Task: estimate the DFT-PBEsol result for the band of the C-C stretch of CH3 bonded to C (mixed with the N-C stretch of CH2 bonded to C and N; rock of CH3 bonded to C; the lower in wavenumber of 2 such; one mode per cell) at the reacting site before the step O-H* + O-Hf(NEtMe)3* → (O)2Hf(NEtMe)2* + HNEtMe (earlier: Hf(NEtMe)4 binds at O-H and loses NEtMe as HNEtMe) on amorphous SiO2 surface model (OH coverage = 4.1 nm⁻²) (1.5 nm² supercell) (remark: one small patch, and a learned potential made the glass).
Answer: bond length averaged over the stretching bonds 1.522 angstrom